DFT results

H₂ZnO₂, 2D slab, under an in-plane biaxial strain of +1%; GGA-PBEsol; calculated band gap: 2.3 eV
PtCoNi₂Si₄ [Pm, #6]; r²SCAN; calculated band gap: 0.0 eV